Relaxed structures from a DFT study of a free-standing 1.38 nm thick (010) film of PdSi (Pnma); 8 atomic layers

They can include metastable forms, forms that only their symmetry keeps from distorting, and reference structures, such as a clean host or a free molecule. Many lattices were held, and may come from another functional.

A film (16 Pd and 16 Si atoms), relaxed in PBEsol:
32
Lattice="5.5894 0 0 0 6.1375 0 0 0 27.1" pbc="T T F"
Si 4.603 3.397 7.719
Si 1.809 5.809 7.719
Pd 5.544 1.17 7.806
Pd 2.75 1.899 7.806
Si 3.81 0.415 9.278
Si 1.015 2.654 9.278
Pd 2.826 4.252 9.339
Pd 0.031 4.954 9.339
Pd 5.564 1.176 11.021
Pd 2.77 1.893 11.021
Si 4.602 3.496 11.002
Si 1.807 5.71 11.002
Si 3.787 0.435 12.701
Si 0.992 2.634 12.701
Pd 2.83 4.242 12.708
Pd 0.036 4.965 12.708
Pd 5.554 1.173 14.392
Pd 2.759 1.896 14.392
Si 4.597 3.504 14.399
Si 1.803 5.703 14.399
Si 3.782 0.428 16.098
Si 0.987 2.641 16.098
Pd 2.82 4.245 16.079
Pd 0.025 4.961 16.079
Pd 5.558 1.184 17.761
Pd 2.763 1.885 17.761
Si 4.574 3.484 17.822
Si 1.78 5.722 17.822
Pd 2.84 4.239 19.294
Pd 0.045 4.967 19.294
Si 3.781 0.328 19.381
Si 0.986 2.741 19.381

A film (16 Pd and 16 Si atoms), relaxed in r2SCAN:
32
Lattice="5.5894 0 0 0 6.1375 0 0 0 27.1" pbc="T T F"
Pd 5.545 1.164 7.725
Pd 2.751 1.905 7.725
Si 4.611 3.396 7.652
Si 1.816 5.81 7.652
Si 3.801 0.421 9.217
Si 1.006 2.648 9.217
Pd 2.814 4.261 9.288
Pd 0.019 4.945 9.288
Pd 5.574 1.183 10.989
Pd 2.779 1.886 10.989
Si 4.608 3.497 10.978
Si 1.813 5.709 10.978
Si 3.778 0.435 12.689
Si 0.984 2.633 12.689
Pd 2.819 4.247 12.698
Pd 0.024 4.959 12.698
Pd 5.565 1.179 14.402
Pd 2.77 1.89 14.402
Si 4.606 3.504 14.411
Si 1.811 5.702 14.411
Si 3.776 0.429 16.122
Si 0.981 2.64 16.122
Pd 2.811 4.251 16.111
Pd 0.016 4.955 16.111
Pd 5.57 1.193 17.812
Pd 2.775 1.876 17.812
Si 4.583 3.49 17.883
Si 1.789 5.716 17.883
Si 3.773 0.327 19.448
Si 0.979 2.741 19.448
Pd 2.839 4.233 19.375
Pd 0.044 4.973 19.375
